First-principles data

Crystal & Space group & System & Functional & Remark & Result \\
\hline
Ga19Sn5IrO40 & Cm & - & G0W0 with spin-orbit coupling & - & calculated band gap Eg 2.38 eV \\
SiS & Cmcm & - & r²SCAN+rVV10 & - & magnetization M 0.00 μB per atom \\
Ti7Rh10Ga3 & Cm & (001) surface & RPBE & on the first side of (001), nearest to Rh & RPBE dissociative adsorption energy of H2 (adjacent fragments) -0.63 eV \\
Sr2ZnIrO6 & I4/m & - & r²SCAN+rVV10 & - & magnetization M 0.00 μB per atom \\